Computed values

compound & space group & system & functional & result \\
\hline
ZrHfGe$_2$O$_8$ & I$\bar{4}$, No. 82 & neutral Hf$_{Ge}$ (site 1 of 2), supercell of 24 atoms & GGA-PBEsol & computed widest DOS gap near the Fermi level E$_F$ 3.877 eV; computed ε(lowest unoccupied) − ε(highest occupied) 3.877 eV \\
SnCdPbTe$_2$Se & Cm, No. 8 & - & PET-OMat-S (machine-learned potential) & speed of sound (shear waves, polycrystal) 1.399 km s⁻¹; Debye temperature from elastic constants 147.1 K \\
(010) Al$_2$GeSiO$_7$ surface & Cm, No. 8 & slab thickness = 3.9 Å & SevenNet-0+D3(BJ) (machine-learned potential) & surface energy 2.29 J/m^2 \\
(11$\bar{2}$0) AuLuGe surface & P6$_3$mc, No. 186 & slab thickness = 8.7 Å & LDA & WF 4.30 eV \\
marcasite iron(II) disulfide & - & Cl$_{S}$, 1 out of 16 & vdW-DF & net spin magnetisation per cell 1 μB; largest atomic spin magnetic moment 0.296 μB \\
Ag$_2$S (silver sulphide) & Cmcm, No. 63 & N$_{S}$, 1 out of 8 & MACE-MPA-0 (machine-learned potential) & substitutional energy 2.77 eV \\
NiPtSi$_2$ & Pmn2$_1$, No. 31 & - & PW91 & electronic density of states near the Fermi level (within about 0.4 eV) 0.295 states/eV per atom \\
(010) VTiSi$_4$ surface & Amm2, No. 38 & slab thickness = 6.9 Å & MACE-MPA-0 (machine-learned potential) & surface energy 1.94 J/m^2 \\